{"formula": "Pb3Si5C4Ge4", "sg": "Pm", "xc": "PET-OMAD-S (machine-learned potential)", "heat of formation [eV per atom]": 0.5}
{"formula": "CsY2CAs", "sg": "P4mm", "xc": "DFT-PBEsol", "heat of formation [eV per atom]": -0.3}